| crystal | symmetry | case | method | result |
|---|---|---|---|---|
| A15 GaNb<sub>3</sub> | - | +3% uniaxial strain along [001] | PBE | density of states within about 0.2 eV of the Fermi energy 1.460 states/eV per atom; E(ε) − E(0) 6.997 meV atom⁻¹; uniaxial stress σ (positive in tension) 4.848 GPa |
| BiGaNi<sub>6</sub> | Pmm2 | - | LDA | formation enthalpy 0.0 eV atom⁻¹ |
| Tb3Al | Pm-3m | -1% uniaxial strain along [111] | PBE | volume per atom 26 Å³ per atom |
| α-zinc phosphide | P4<sub>2</sub>/nmc | - | PBE | conduction-band effective mass 0.14 mₑ |